Simulation summary

| Compound | Symmetry | System | Theory | Remark | Result |
|---|---|---|---|---|---|
| orthorhombic zinc oxysulphate (001) surface | Cmcm, orthorhombic | - | band alignment (HSE06, as a correction to r2SCAN) | from the mean of two faces 0.8 eV apart; about 1.5 eV less on a face of like energy | lowest carrier injection barrier from cubic-phase SiC calculated with HSE06 for the lowest-energy facet 1.56 eV |
| orthorhombic LuSmO3 (100) surface | Pnma, orthorhombic | - | r²SCAN | - | surface formation energy 1.30 J/m² |
| tetragonal Sn2Pd5 | P4/mmm, tetragonal | - | r²SCAN | - | calculated band gap E_g 0.00 eV |
| cubic Ga2Co21B6 | Fm-3m, cubic | - | r²SCAN | - | volumetric mass density 8.53 g cm⁻³; energy relative to competing phases 33 meV per atom; atomisation energy per atom 5.01 eV per atom; DOS at the Fermi level 0.89 per eV per atom |
| orthorhombic ZnSr2Si3 (012) surface | Fmmm, orthorhombic | - | r²SCAN | - | electron work function 3.50 eV |
| Li4CoH5 | I4/m | - | r²SCAN | - | net magnetic moment μ 0.00 μB per atom |
| monoclinic V2In2O7 | C2/m, monoclinic | - | r2SCANh | - | cell volume per atom 13.2 Å3/atom |
| eta-trimanganese dinitride (114) surface | - | - | r²SCAN | - | electron work function 3.74 eV |
| Ac3Rh2 | R-3c | - | r²SCAN | - | compression modulus 44 GPa |
| orthorhombic Zn2CdO3 | Cmc2_1, orthorhombic | - | DD-r2SCANH with spin-orbit coupling | - | calculated band gap E_g 2.29 eV |
| monoclinic Zn2Sr2As3 | C2/m, monoclinic | - | r2SCAN+rVV10 | - | volumetric mass density 5.33 g cm⁻³; energy relative to competing phases -2 meV per atom; atomisation energy per atom 3.30 eV per atom |
| rhombohedral HfScN2 | R-3m, rhombohedral | - | r²SCAN | - | compression modulus 244 GPa |
| triclinic Ta3CoLu12O28 | P1, triclinic | - | r²SCAN | the magnetic order is undecided | net magnetic moment μ 0.00 μB per atom |
| cubic MgSc3O | Pm-3m, cubic | - | r2SCAN+rVV10 | - | shear modulus of elasticity 69 GPa; elastic modulus 166 GPa |
| cubic CrV | Pm-3m, cubic | - | r²SCAN | - | site magnetic moment (max.) 1.69 μ_B; magnetization 0.33 T; magnitude of the spin polarization at the Fermi level 66 % |
| tetragonal trimanganese tetroxide | I4_1/amd, tetragonal | - | r²SCAN | - | stabilisation energy of non-collinear magnetic order with respect to the lowest-energy collinear order 0.6 meV per magnetic atom; energy gain of noncollinear order at fixed geometry 2.3 meV per magnetic atom; noncoplanar stabilization energy relative to the most stable coplanar or collinear spin configuration 0.5 meV per magnetic atom; E(trial's own order) − E(lowest order found, collinear or not) 0.6 meV per magnetic atom; angle between the nearest non-collinear spins 175 °; net moment per magnetic atom from an unconstrained noncollinear calculation 0.00 μ_B |
| Rb2C2O4 | Pbam | (121) surface | r²SCAN | - | surface formation energy 0.28 J/m² |
| orthorhombic Zn2CdS3 (301) surface | C222_1, orthorhombic | - | r²SCAN | - | surface formation energy 0.50 J/m² |
| trigonal Cd2SrP2 | P-3m1, trigonal | - | r²SCAN | - | electronic contribution to the dielectric constant from r2SCAN 9.64 |
| tetragonal Zn2SiSe4 | I-42m, tetragonal | - | HSE | - | calculated band gap E_g 3.04 eV |
| orthorhombic Hf4ScN5 | Immm, orthorhombic | - | r²SCAN | - | shear modulus of elasticity 176 GPa; elastic modulus 434 GPa |
| calcium ferrite-type strontium indium oxide | - | gap: HSE06, wavelength: 589, thickness: 500 | r2SCAN with independent particles and HSE06's gap | - | polarization anisotropy of the absorption onset 0.26 eV; absorption coefficient at 589 nm 0.00 per μm; theoretical maximum solar cell efficiency for a film 500 nm thick 0.4 %; IPA optical dielectric constant 3.90; V-number 29.0 |
| orthorhombic Zr2MgO5 | Cmcm, orthorhombic | - | r²SCAN | - | electronic contribution to the dielectric constant from r2SCAN 3.72 |
| Heusler GaNbNi2 | Fm-3m, cubic | - | r²SCAN | - | volumetric mass density 8.90 g cm⁻³; energy relative to competing phases 40 meV per atom; atomisation energy per atom 5.00 eV per atom; DOS at the Fermi level 0.52 per eV per atom |
| tetragonal VSnO4 | I4_1md, tetragonal | - | HSE | - | cell volume per atom 10.8 Å3/atom |
| delafossite CuInO2 | R-3m | - | r²SCAN | - | electronic contribution to the dielectric constant from r2SCAN 4.98 |
| YCuGa | Pnma | (010) surface, sites: 2 | RPA, on RPBE's structures | - | E_ads^RPA(CO) -0.96 eV |
| YSc3O6 | P21/m | V on Sc's site | r2SCAN, against HSE06's band edges | - | donor ionization energy 1.81 eV; acceptor energy level E_A measured from the top of the valence band 3.61 eV; deepest defect energy level (above the VBM or below the CBM, whichever is closer) 1.81 eV |
| triclinic scandium thiophosphate (011) surface | P-1, triclinic | - | r2SCAN+rVV10 | - | surface formation energy 0.21 J/m² |
| orthorhombic ReTiHf | Imma, orthorhombic | - | r²SCAN | - | ΔH_f -0.37 eV per atom |
| tetragonal TlMoHf2 | P4/mmm, tetragonal | - | r²SCAN | - | volumetric mass density 13.51 g cm⁻³; energy relative to competing phases -55 meV per atom; DOS at the Fermi level 0.52 per eV per atom |
| cubic BiPdLa (100) surface | F-43m, cubic | - | r²SCAN | on (100), with the saddle 0.47 eV below the gas | dissociative adsorption barrier of gas-phase H2S (r2SCAN) 0.00 eV |